Calculated properties

We ran r²SCAN on SrSnNb4O12 (space group P-1) and found that its modulus of elasticity in shear is 54 GPa and its elastic modulus is 136 GPa.

When a (110) slab of Ni<sub>3</sub>Bi<sub>2</sub>S<sub>2</sub> (space group I2<sub>1</sub>3, #199) is calculated with r²SCAN (remark: on the second side of (110), C next to Ni, O to Bi and Ni), the r²SCAN barrier height E<sub>b</sub> for dissociative chemisorption of gaseous CO<sub>2</sub> is 0.73 eV, the r2SCAN activation energy for dissociation of adsorbed CO<sub>2</sub> is 1.13 eV, the r2SCAN transition-state energy for CO<sub>2</sub> dissociation is 0.73 eV and the adsorption energy ΔE<sub>ads</sub> of CO<sub>2</sub> dissociated into neighboring fragments, calculated with r2SCAN is 0.20 eV.

When YFe<sub>11</sub>Ge (space group P4/nmm, #129) is calculated with r²SCAN, the maximum atomic magnetic moment μ<sub>max</sub> is 2.86 Bohr magnetons, the μ<sub>0M</sub> is 1.92 T, the magnitude of the spin polarization at the Fermi level is 54 % and the energy of the lowest non-ferromagnetic order relative to the ferromagnetic state is 94 meV per magnetic atom.

We ran HSE on NaLiCaZrF<sub>8</sub> (space group C2, #5) and found that its calculated energy band gap is 8.6 eV.

We ran r²SCAN0 on PtSi<sub>15</sub>O<sub>32</sub> (space group C2/m, #12) and found that its total magnetic moment per atom is 0.0 Bohr magnetons per atom.

We ran r²SCAN+rVV10 on AgMgPS<sub>4</sub> (space group Pna2<sub>1</sub>, #33) and found that its E<sub>form</sub> is -0.7 eV atom⁻¹.

We ran r²SCAN+rVV10 on a (101) slab of ordered Sn<sub>0.1</sub>Ge<sub>0.9</sub> (space group P2/c, #13) and found that its E<sub>surf</sub> is 1.2 J/m2.

We ran r²SCAN on the (100) surface of Ag3Sn5P6 (space group I-43m) (remark: may be polar) and found that its E<sub>surf</sub> is 0.7 J/m2.

We ran r²SCAN on Ta5PtZn2 (space group P-4m2) and found that its crystal density is 15.44 g/cm³, its energy above the lowest-energy combination of other phases is 161 meV atom⁻¹, its cohesive energy per atom is 6.20 eV atom⁻¹ and its electronic DOS g(E<sub>F</sub>) is 0.62 per eV per atom.

We ran r²SCAN on HfAl<sub>4</sub>C<sub>4</sub> (space group P-3m1, #164) and found that its modulus of elasticity in shear is 135 GPa and its elastic modulus is 328 GPa.

When LiZnGa<sub>3</sub>As<sub>4</sub> (space group I222, #23) is calculated with HSEsol, the E<sub>form</sub> is -0.5 eV atom⁻¹.

When a (013) slab of HfNiGe (space group Pnma, #62) (ISPIN = 1) is calculated with r²SCAN, the work function Φ is 4.3 eV.